Simulation summary

With DFT (r2SCAN), we obtain for LuCuO₃ in Pnma, No. 62 a field gradient Vzz (Lu) of -12.5 ×10²¹ V/m², a field gradient's asymmetry (Lu) of 0.81, a quadrupole coupling size (Lu) of 1054 MHz, a highest NQR line (Lu) of 210 MHz, a field gradient Vzz (Cu) of -14.5 ×10²¹ V/m² and a field gradient's asymmetry (Cu) of 0.03.

With DFT (r2SCAN), we obtain for Ba₂InSi in Amm2, No. 38 a field gradient Vzz (In) of -5.51 ×10²¹ V/m², a field gradient's asymmetry (In) of 0.82, a quadrupole coupling size (In) of 103 MHz, a highest NQR line (In) of 16.2 MHz, a field gradient Vzz (Si) of -1.86 ×10²¹ V/m² and a field gradient's asymmetry (Si) of 0.89.

With DFT (r2SCAN), we obtain for Y₄IrSeS₂ in P2/m, No. 10 a field gradient Vzz (Se) of 3.22 ×10²¹ V/m² and a field gradient's asymmetry (Se) of 0.78.

Calculations on AcO(OH) in P2₁, No. 4 with DFT (r2SCAN) yield a field gradient Vzz (Ac) of 11.8 ×10²¹ V/m², a field gradient's asymmetry (Ac) of 0.76, a field gradient Vzz (H) of 4.05 ×10²¹ V/m², a field gradient's asymmetry (H) of 0.05, a quadrupole coupling size (H) of 0.280 MHz and a highest NQR line (H) of 0.213 MHz.

With DFT (r2SCAN), we obtain for Ta₆CrRu in I4/mmm, No. 139 a field gradient Vzz (Cr) of -4.07 ×10²¹ V/m², a field gradient's asymmetry (Cr) of 0.00, a quadrupole coupling size (Cr) of 14.8 MHz, a highest NQR line (Cr) of 7.38 MHz, a field gradient Vzz (Ru) of -0.71 ×10²¹ V/m² and a field gradient's asymmetry (Ru) of 0.00.

Calculations on Sc₈IrZn₂ in C2/m, No. 12 with DFT (r2SCAN) yield a field gradient Vzz (Zn) of -4.36 ×10²¹ V/m², a field gradient's asymmetry (Zn) of 0.36, a quadrupole coupling size (Zn) of 12.9 MHz and a highest NQR line (Zn) of 3.76 MHz.

With DFT (r2SCAN), we obtain for Mg4RhGa in I4/mcm a field gradient Vzz (Mg) of 2.11 ×10²¹ V/m², a field gradient's asymmetry (Mg) of 0.73, a quadrupole coupling size (Mg) of 10.1 MHz, a highest NQR line (Mg) of 2.80 MHz, a field gradient Vzz (Rh) of -1.72 ×10²¹ V/m² and a field gradient's asymmetry (Rh) of 0.00.

Calculations on SrCeI₄ in C2/c, No. 15 with r2SCAN+U yield a field gradient Vzz (Sr) of -1.99 ×10²¹ V/m², a field gradient's asymmetry (Sr) of 0.60, a quadrupole coupling size (Sr) of 14.7 MHz and a highest NQR line (Sr) of 2.37 MHz.